First-principles data

## Bi3AsS3 [P2_1/m, No. 11], (010) surface plane, 8.2 Å film
HSE results
computed bandgap energy: 1.02 eV